- La2NiVO6 (R-3), at 4.5 GPa: HSE net magnetic moment 0.1 μB per atom
- TiCoIrAl (P4222): LDA net magnetic moment 0.2 μB per atom
- MnC2N2S2 (C2/m), moments aligned ↑↑↓: B3PW91 net magnetic moment 0.2 μB per atom
- VWS3Se (P3m1), at 2 GPa: HSE06+D3(BJ) net magnetic moment 0.2 μB per atom
- V2MoO6 (P-31m), constrained to the Nb2MoO6 lattice: GGA-PBEsol net magnetic moment 0.4 μB per atom
- Ba2LaRuO6 (R-3), uniaxial strain ∥ [1-100]: +1.6%: r2SCAN0 net magnetic moment 0.3 μB per atom
- CaMnCl4 (P2/m): HSE net magnetic moment 0.8 μB per atom
- Sr3NbFe2O9 (P-3m1): OFR2 net magnetic moment 0.5 μB per atom
- MgV2O4 (Cmcm), ferromagnetic order: HSE12s net magnetic moment 0.6 μB per atom
- Ti3Pt5 (P2/m): GGA-PBEsol net magnetic moment 0.0 μB per atom
- NbNi (P4/mmm), constrained to the NbPd lattice: LDA net magnetic moment 0.0 μB per atom
- FeNi6Ge (P4/mmm): v2-sregTM net magnetic moment 0.7 μB per atom
- cubic lanthanum ferrite (Pm-3m): WC net magnetic moment 0.6 μB per atom [experiment: LaFeO3 (orthorhombic perovskite, Pnma): saturation moment per atom = 0.0088 μB (single crystal, in a saturating field, weak ferromagnetic moment of canted antiferromagnet, bulk)]
- CoPt2Ni8 (C2/m), +1% biaxial strain in the (010) plane, other dimensions held: GGA-PBEsol net magnetic moment 0.7 μB per atom
- Mn3FeV2Al2 (Fmmm): WC (remark: doubtful) net magnetic moment 0.4 μB per atom
- GdPd3B (Pm-3m): GGA-PBEsol net magnetic moment 1.4 μB per atom